Pt2TiSe4Te2 (space group Cm, No. 8) by r2SCAN+D3(BJ) → DOS near EF (about ±0.2 eV) 0.206 states/eV per atom